Fr2SnI4, (100) film, about 9 Å thick (on the ordered crystal's own axes), with Cl for the outermost I; HISS; electron affinity 3.0 eV
monoclinic Zn2ZrF8 (#12), (0 0 1) slab, 12.8 Å film; hybrid DFT (HSE06); electron affinity 2.8 eV
tetragonal AgCd2AlSe4 (#121), (1 0 0) slab, 6.0 Å film; DFT (LDA); electron affinity 4.7 eV
Ra2ZrO4 (I4/mmm), (001) surface, 13.8 Å film; DFT (r2SCAN); electron affinity 0.5 eV
Ag2HgGeTe4 (I-42m), (100) surface, 6.3 Å film; DFT (r2SCAN); electron affinity 4.2 eV
rhombohedral AlBN2 (#160), (11-20) slab, 8.5 Å film; LAK; electron affinity 2.2 eV
triclinic PdSeI2 (#2), (1 0 0) slab, 12.3 Å film; SCAN+rVV10; electron affinity 5.3 eV
cubic Tl2GeF6 (thallium hexafluorogermanate) (#225), (1 1 0) slab, 9.0 Å film; DFT-PBEsol; electron affinity 3.1 eV
sellaite (magnesium difluoride), (1 0 1) slab, 12.8 Å film; DFT (LDA); electron affinity 2.7 eV
orthorhombic Ga5PAs3Sb (#44), (0 1 0) slab, 6.1 Å film; DFT (r2SCAN); electron affinity 4.8 eV
monoclinic Mg2Cd3Se2Te3 (#8), (0 1 0) slab, 8.9 Å film; PBEsol+D3(BJ); electron affinity 3.9 eV
monoclinic GaAl2N3 (#9), (0 1 0) slab, 4.7 Å film; DFT-PBEsol; electron affinity 3.8 eV
In2GaP2Sb (Cm), (010) surface, 8.4 Å film; DFT (LDA); electron affinity 4.1 eV
trigonal InAlPSb (#156), (11-20) slab, 4.2 Å film; HSE06@PBE; electron affinity 3.4 eV
orthorhombic CoGeTe (#61), (0 0 1) slab, 5.5 Å film; r2SCAN+rVV10; electron affinity 5.0 eV
SrPbSe2 (R-3m), (11-20) surface, 4.4 Å film; hybrid DFT (HSE06); electron affinity 2.1 eV
CaZrO3 (calcium zirconium trioxide), (010) thin film, about 10 Å thick (on the ordered crystal's own axes), with Sr for the outermost Ca; DFT (r2SCAN); electron affinity 0.8 eV
hexagonal SnSSe (#186), two-dimensional crystal, 4 layers; r2SCAN+D3(BJ) (remark: doubtful); electron affinity 6.1 eV
CaI2, Se substituting for I in a sheet, 1 in 24; HISS (remark: doubtful); electron affinity 5.4 eV
orthorhombic RbIO2F2 (rubidium difluoroiodate) (#29), (1 0 0) slab, 8.4 Å film; DFT (r2SCAN); electron affinity 2.1 eV
monoclinic K2Cd3SnP4 (#8), (0 1 0) slab, 8.6 Å film; hybrid DFT (HSE06); electron affinity 3.4 eV
hexagonal Na3Ba3PBi2 (#189), (10-10) slab, 7.2 Å film; DFT (r2SCAN); electron affinity 2.6 eV
monoclinic CdZn4S2Te3 (#8), (0 1 0) slab, 4.2 Å film; HISS; electron affinity 2.8 eV
orthorhombic GaTaO4 (gallium orthotantalate) (#60), (0 1 0) slab, 5.8 Å film; r2SCAN+D3(BJ); electron affinity 3.5 eV
hexagonal YAuO2 (#194), (10-10) slab, 15.3 Å film; DFT (r2SCAN); electron affinity 2.6 eV
WMo2Se3Te3, neutral Se_Te (next to 2 Mo and 1 W) in a sheet, 27-atom cell; mTASK (remark: doubtful); electron affinity 3.3 eV
K2NaCrF6 (Fm-3m), (110) surface, 11.7 Å film; DFT (LDA); electron affinity 3.1 eV
CdClI, Br_Cl in a sheet, 1 in 12; hybrid DFT (HSE06); electron affinity 3.2 eV
UPb2TeO8 (P21/c), (001) surface, 4.0 Å film; HISS; electron affinity 2.6 eV
tetragonal KTlSe2 (#140), (1 0 0) slab, 12.0 Å film; HSE12s+SOC; electron affinity 4.0 eV
tetragonal LaAgOSe (#129), (1 0 0) slab, 4.1 Å film; DFT (LDA); electron affinity 3.7 eV
trigonal InAl3As3Sb (#156), (11-20) slab, 4.2 Å film; DFT (LDA); electron affinity 3.7 eV